Task: estimate the r²SCAN result for AgCl6KSb (space group C2, no. 5) (remark: doubtful: the average over energy may be far from the value at the Fermi level itself, and can even change the other way).
Answer: density of states N(E) averaged over approximately E_F ± 0.2 eV 0.601 states/eV per atom

Q: What does HSE give for CGaTaTi (space group P-3m1, no. 164)?
A: The density of states N(E) averaged over approximately E_F ± 0.2 eV is 0.237 states/eV per atom.

Task: estimate the r²SCAN result for AlAs2Ga3N2 (space group Cm, no. 8) (same cell size and shape as Ga3AlN2P2).
Answer: density of states N(E) averaged over approximately E_F ± 0.2 eV 0.028 states/eV per atom

Q: What does rVV10 give for Ti2VZn (space group P4/mmm, no. 123)?
A: The density of states N(E) averaged over approximately E_F ± 0.2 eV is 1.486 states/eV per atom and the mean Fermi speed is 2.362 10⁵ m/s.

Q: What does HISS give for CNbV (space group P4/nmm, no. 129)?
A: The density of states N(E) averaged over approximately E_F ± 0.2 eV is 0.295 states/eV per atom.

Q: What does SOGGA give for WCoCuAl (space group P4mm)?
A: The density of states N(E) averaged over approximately E_F ± 0.2 eV is 0.569 states/eV per atom and the mean Fermi speed is 3.467 10⁵ m/s.

Task: estimate the DFT-LDA result for Au5W (space group R32, no. 155) (remark: doubtful: the cells may be in different spin or electronic states, so their differences needn't come from the stated change).
Answer: density of states N(E) averaged over approximately E_F ± 0.2 eV 0.910 states/eV per atom

Task: estimate the r²SCAN+SOC result for Zr2N (space group P-3m1).
Answer: density of states N(E) averaged over approximately E_F ± 0.2 eV 0.901 states/eV per atom and mean Fermi speed 2.677 10⁵ m/s

Task: estimate the rVV10 result for I2OOs (space group Immm, no. 71).
Answer: density of states N(E) averaged over approximately E_F ± 0.2 eV 0.389 states/eV per atom and mean Fermi speed 5.624 10⁵ m/s

Task: estimate the HISS result for Cu4W (space group R-3m, no. 166).
Answer: density of states N(E) averaged over approximately E_F ± 0.2 eV 0.333 states/eV per atom

Task: estimate the BEEF-vdW result for Mg3Ir2Ag (space group P4/mmm).
Answer: density of states N(E) averaged over approximately E_F ± 0.2 eV 0.329 states/eV per atom

Task: estimate the HSE result for AlMo7 (space group P4/mmm).
Answer: density of states N(E) averaged over approximately E_F ± 0.2 eV 0.530 states/eV per atom, modulus of rigidity (Hill average) 116.5 GPa, aggregate Young's modulus Y (VRH) 303.3 GPa, single-crystal elastic constant C11 417.6 GPa, single-crystal elastic constant C12 181.9 GPa and single-crystal elastic constant C13 174.6 GPa

Task: estimate the r²SCAN-L result for AlCo2Cu (space group Fm-3m, no. 225).
Answer: density of states N(E) averaged over approximately E_F ± 0.2 eV 1.126 states/eV per atom, mean Fermi speed 2.209 10⁵ m/s, near-E_F spin polarization -75.67 % and maximum atom-resolved spin moment 0.695 Bohr magnetons

Task: estimate the LAK result for Cu3Au-type Pt3Ti.
Answer: density of states N(E) averaged over approximately E_F ± 0.2 eV 0.340 states/eV per atom and mean Fermi speed 2.845 10⁵ m/s

Task: estimate the HSE result for Sc2Si (space group P63/mmc, no. 194).
Answer: density of states N(E) averaged over approximately E_F ± 0.2 eV 0.904 states/eV per atom

Task: estimate the r²SCAN result for ScPt2Al3 (space group P6/mmm).
Answer: density of states N(E) averaged over approximately E_F ± 0.2 eV 0.404 states/eV per atom, isotropically averaged Drude plasma energy 4.959 eV, free-carrier plasma energy in the ab plane 4.454 eV, bare c-axis plasma frequency ω_p,c 5.841 eV, direction-averaged resistivity scaling figure of merit (ρ_0λ) 14.15 10⁻¹⁶ Ω m² and basal-plane ρλ 14.84 10⁻¹⁶ Ω m²